{"compound": "tetragonal TaV₅Cr₂", "space_group": "I4/mmm", "method": "RPA@r2SCAN", "remark": "doubtful: it includes the strain energy of another functional's geometry", "ΔHf [eV per atom]": 0.01}
{"compound": "rhombohedral Pd₃AuBi₆Sb₂", "space_group": "R3̄", "method": "HSE", "remark": "doubtful: it includes the strain energy of another functional's geometry", "ΔHf [eV per atom]": -0.24}
{"compound": "tetragonal Au₄GaSnSb₂", "space_group": "I4/mmm", "method": "LDA", "remark": "doubtful: it includes the strain energy of another functional's geometry", "ΔHf [eV per atom]": 0.04}
{"compound": "tetragonal YTi₂Co₂", "space_group": "I4/mmm", "method": "r2SCAN+rVV10", "ΔHf [eV per atom]": -0.20}
{"compound": "IrCo2Ni", "space_group": "P-6m2", "method": "PET-OMat-S (machine-learned potential)", "ΔHf [eV per atom]": 0.06}
{"compound": "Sr3AsBi", "space_group": "Pmmn", "method": "GGA-PBEsol", "ΔHf [eV per atom]": -1.03}
{"compound": "hexagonal CrMo₂CN₂", "space_group": "P6̄m2", "method": "PET-OMat-S (machine-learned potential)", "ΔHf [eV per atom]": -0.42}
{"compound": "trigonal LaGa₂Si₂", "space_group": "P3̄m1", "method": "HSE", "remark": "doubtful: it includes the strain energy of another functional's geometry", "ΔHf [eV per atom]": -0.40}
{"compound": "monoclinic Ti₃V₂C₅", "space_group": "C2/m", "method": "r²SCAN", "ΔHf [eV per atom]": -0.86}
{"compound": "orthorhombic Zr₃Pd₄SbPAs₂", "space_group": "Fmm2", "method": "HSE", "ΔHf [eV per atom]": -0.91}
{"compound": "orthorhombic CaZrO3", "space_group": "Pnma", "lab value": "formation enthalpy = -1765.2 kJ/mol, or -3.6591 eV/atom (298 K)", "method": "HSE", "ΔHf [eV per atom]": -3.43}
{"compound": "orthorhombic HfZr₂TiSi₈", "space_group": "Amm2", "method": "HSE", "ΔHf [eV per atom]": -0.64}
{"compound": "tetragonal InAl₄N₅", "space_group": "I4̄", "method": "r2SCAN+SOC", "ΔHf [eV per atom]": -1.28}
{"compound": "orthorhombic Ag₃AuS₂", "space_group": "Ibam", "method": "r2SCAN+D3(BJ)-ATM", "remark": "doubtful: it relaxed to a cell whose proportions differ from the given one's by over 8%", "ΔHf [eV per atom]": -0.15}
{"compound": "La2SnO5", "space_group": "Pbam", "method": "r2SCAN+D3(BJ)", "remark": "doubtful: it includes the strain energy of another functional's geometry", "ΔHf [eV per atom]": -3.12}
{"compound": "hexagonal Ni₃Co", "space_group": "P6₃/mmc", "method": "GGA-PBEsol", "ΔHf [eV per atom]": 0.02}